Computed values

- step Si2H6* + Br* → SiH3SiH2* + HBr* on the Si-terminated (112) facet of the tetragonal phase of WSi2: optB88-vdW//rev-vdW-DF2 (remark: the same calculation in rev-vdW-DF2 missed its lab check; a lower path, on which other bonds change too, may exist) activation energy E_a (reference: reactants adsorbed separately) 1.33 eV
- one NO molecule on free-standing pristine hexagonal bilayer SiO2, in its well within the opening: r²SCAN+rVV10 pore expansion (mean in-plane displacement of the nearest atoms away from the guest) 0.01 angstrom, maximum atomic displacement Δr_max within the membrane 0.05 angstrom, total magnetic moment 1 μB
- face-centered cubic Co, Mn at a substitutional site: DFT-PBEsol (remark: the same calculation in RPBE missed its lab check) V_rel 1.9 Å3, strain derivative of the formation energy under tensile biaxial strain in the (111) plane -40 meV/%, ∂E_form/∂ε for [100] uniaxial loading with free lateral relaxation, tensile strain positive -7 meV/%
- Ta(NMe2)5 adsorbed on bare C54-TiSi2(001), coverage 0.64 per nm², reacted: split into TaC8H24N4 (on Si and Ti) and C2H6N (on Ti), 1 Ta-N bond opened: rev-vdW-DF2 (remark: not checked against measurements; the thin slab distorts; the surface is metastable, as it has a lower form; other products may be lower) ΔE_ads, reactive, from the gas phase (exothermic < 0) -3.47 eV
- a-HfO2 slab with 6.7 surface OH per nm², reaction Hf(NEtMe)4 → HfC12H32N4(H)* (in which the surface's O-H bond parts, with what it took from the surface in brackets; Hf(NEtMe)4 = tetrakis(ethylmethylamido)hafnium) at a full inhibitor layer of bis(dimethylamino)dimethylsilane (bound by SiMe2(NMe2)2 + H* → SiC4H12N* + C2H7N; 1.7 per nm²), 1.19 nm² supercell, gas pressure 10 Pa: transition-state theory on rev-vdW-DF2//r²SCAN+rVV10 (remark: not checked against measurements; a product has no bond to the surface, and might desorb; one patch of a glass that a learned potential made; with estimated vibrations) log10 of the reverse rate constant in s⁻¹ at 250 °C 12.5
- ZnGaInO4 (#10), defect pair of Ga-site Sn and F at an interstitial site, Ga and Zn ordered in rows, charge +1, spin 1/2, about Cs symmetry, nucleus: Sn with 5 O at 2.01 to 2.11 Å and 1 F at 2.07 Å, part of the defect, 4.28 Å from the atom with the most spin: hybrid DFT (HSE06) (remark: the isotropic part lacks core polarization) tin-119 hyperfine tensor eigenvalue with the smallest absolute value 20.0 MHz, intermediate-magnitude principal value of the ¹¹⁹Sn hyperfine tensor 22.5 MHz, principal ¹¹⁹Sn hyperfine coupling constant of largest magnitude 22.5 MHz
- free-standing α-Al2O3(01-12) slab (corundum, R-3c) with 3 cation layers, bare slab, Miller indices for a 4.8 × 4.8 × 13.0 Å cell: HSE06 on r²SCAN+rVV10 geometries (remark: not checked against measurements; the k-mesh can miss a band edge) E_vac − E_VBM at the surface with the higher E_vac 8.51 eV, ionization potential (IP) at the face with the lower vacuum level 6.58 eV, χ (face with higher E_vac) 3.50 eV, electron affinity of the surface with the lower vacuum level 1.58 eV, calculated E_g (counting any surface states) 5.01 eV
- RhCl(CO)2* + Si* → Rh(CO)2* + SiCl* on Rh(211): RPBE//rev-vdW-DF2 (remark: this method puts whole depositions too far uphill) ΔE of reaction with adsorbates at infinite separation -0.43 eV
- wurtzite GaN with 16.7% Gd on the cation sublattice, film orientation (0001), biaxial strain +3%, one Ga40Gd8N48 SQS, switching path: uniform, via layered hexagonal: DFT-PBEsol (remark: the same calculation in r2SCAN+rVV10 missed its lab check; real films switch at far lower fields) theoretical intrinsic coercivity from the steepest slope of the polarization-reversal path, forward 26.8 MV/cm, intrinsic coercive field for backward switching, from the steepest slope of the energy path 26.9 MV/cm
- bare Si0.5Ge0.5(100), with buckled dimers (p(2×2)), recoil ejection of Ge from the surface, kick along the outward normal to the Ge atom, which has 1 Ge-Ge and 2 Ge-Si bonds to the surface and lies 0.01 Å below the highest atom, 1.22 nm² cell at 0 K: r²SCAN molecular dynamics (remark: not checked against measurements) outward E_kin of Ge after escape (estimate for 7.778 eV recoil) 0.18 eV, outward E_kin of Ge after escape (estimate for 8.206 eV recoil) 0.80 eV
- slab model of the orthorhombic Pca21 Hf0.5Zr0.5O2 (100) surface (free-standing, 2 cation layers), P ∥ c, alt. Hf/Zr planes, O swapped for 2 F on both sides, 2× per side per 26 Å²: one-shot HSE06 on r²SCAN+rVV10 orbitals and geometries (remark: not checked against measurements; the k-mesh can miss a band edge) ionisation energy E_I on the P+ side 10.58 eV, ionization energy of the negative polar surface 10.51 eV, EA of the positively polarized surface 4.26 eV, depth of the conduction band minimum below the vacuum level of the negative polar face 4.19 eV, calculated E_g (counting any surface states) 6.32 eV
- the reaction 4 Al(CH3CH(CH2)CH3)3(g) + 1/2 [RhCl3]2(g) → RhAl(s) + 3 Al(CH3CH(CH2)CH3)2Cl(g) + 6 CH3C(CH2)CH3(g) + 3 H2(g): ωB97M-V with measured sublimation enthalpies and rev-vdW-DF2's formation energy of the solid (remark: this method missed its lab check) enthalpy change of the reaction at 298 K -4.24 eV
- clean W(110), reaction [C4H10O3Si]H* + MoCl5 → [C4H10O3Si]MoCl4* + HCl at a full inhibitor layer of butyltrihydroxysilane (bound by Si(nBu)(OH)3 → SiC4H11O3* + ½ H2; 5.4 per nm²), 1.48 nm² periodic slab model: r²SCAN+rVV10 (remark: not checked against measurements) E(separated products) − E(separated reactants) 0.53 eV
- regular Zn–O bond near the interface between amorphous InGaZn4O7 and amorphous HfO2 on top of it, 0.2 Å into the amorphous HfO2 from interface 1, total charge 0, reaction: Zn-O + H2 → Zn-H + H-O: hybrid DFT (HSE06) (remark: one path at one site in one model; an end point may not be fully relaxed; the reactants have a lower arrangement; not checked against measurements) energy barrier from the initial state to the transition state 0.24 eV, reaction energy -0.82 eV
- TS for inward diffusion of F at Si-terminated CoSi2(111), F coverage 2.0 atoms/nm², between the most stable subsurface sites at depths of up to 2.58 Å and 2.58–5.16 Å: rev-vdW-DF2 z(F) − z(top atoms of clean surface) -2.86 angstrom, F–Si nearest-neighbour distance 1.72 angstrom, F–Co nearest-neighbour distance 1.96 angstrom, AIM atomic charge q_F -0.92 e
- the aqueous cleavage of the In-As bond of In(OH)2(H2O)-AsH2 (a cluster model of InAs) by HBr, 3 further explicit waters, etchant at 1 mol/L, its parts already together, a path on which the metal first binds the new group: LC-ωPBE-D3(BJ)/SMD//B3LYP-D4 (remark: this method missed its lab check; the metal has fewer neighbors than in many solids, so may react far more easily than its film; the metal may hold too few waters; ωB97M-V's barriers on metals are below measured ones) Gibbs free energy barrier at 25 °C (largest rise from the reactants or any preceding minimum) 86.9 kJ/mol, log10(k_Eyring/s⁻¹) per bond at 25 °C with 1 mol/L pre-associated etchant -2.4
- scission of surface-bound COH into surface-bound OH and a carbon adatom on the Al termination of Al3Ti(110): harmonic transition-state theory on rev-vdW-DF2 (remark: this method missed its lab check on barriers; a lower minimum than the products' lies just after the saddle) lg(k_rev/s⁻¹) at 300 °C, site-normalised, unit coverages -1.6
- amorphous 1:3:2 indium-gallium-zinc oxide, O vacancy (charge +1; the missing O was bonded to 2 Ga and 2 Zn; nearest metals Zn at 1.6 Å, Ga at 1.8 Å, Ga at 2.3 Å, Zn at 2.4 Å and Ga at 3.4 Å): HSE06 on r²SCAN geometries (remark: not checked against measurements; a learned potential made the glass; this form is never the stable one in HSE06) RMS field spread σ_B of the whole In, Ga and H EPR hyperfine pattern about its center of gravity 91.1 mT, rms EPR linewidth ΔB_rms (whole pattern, In, Ga and H hyperfine structure, top-contributing nucleus left out) 6.3 mT, spin-density participation ratio normalised to a cell of about 170 atoms 0.037
- (101) symmetric tilt grain boundary about the [010] axis in θ-CuAl2, with Co replacing Al, with 4.34 solute atoms per square nanometre: DFT (LDA) (remark: a lower structure of the clean boundary exists; the functionals differ on the solute's moment) Co impurity moment 0.00 μB
- monoclinic (P21/c) ZrO2 with Ti on 6.25% of the cation sites, clamped to the polar phase's (001) plane at +2% biaxial strain, in its own lowest orientation, one quasi-random Zr30Ti2O64 cell: DFT-PBEsol (remark: not checked against measurements) average clamped static dielectric constant 21.6, static out-of-plane κ at fixed strain, long and twofold axes in the film plane 25.1, tr(ε_∞)/3 5.40, smallest eigenvalue of the static ε_r tensor at zero strain change 17.8, intermediate principal value of the clamped static dielectric tensor 21.9, maximum principal value of the clamped static dielectric tensor (constant strain) 25.2
- the gas-phase dissociative electron attachment e⁻ + AsCl2(SH) → AsCl2 + SH⁻: CCSD(T)//ωB97X-D3(BJ) (remark: not checked against measurements) 0 K thermochemical threshold energy 0.22 eV
- gas-phase dissociation MoCp(OMe)2⁻ → Mo(OMe)2 + Cp⁻: ωB97M-V//ωB97X-D3(BJ) (remark: not checked against measurements; a ground state's spin is unsure) 0 K dissociation energy 2.59 eV
- elementary step N(CH3)2* → CH3NCH2* + H* on the Si-terminated (011) surface of PtSi (axes b < a < c): optB88-vdW//rev-vdW-DF2 (remark: not checked against measurements) ΔE of reaction with adsorbates at infinite separation 0.04 eV
- NH3 on CsCl-type RuSi(110) with mixed Ru/Si termination, periodic surface cell of 0.97 square nanometres: rev-vdW-DF2 (remark: at best metastable in rev-vdW-DF2) Φ at 7.2 adsorbates per nm² 2.49 eV, mean Bader charge per adsorbate at 7.2 per nm² -0.04 e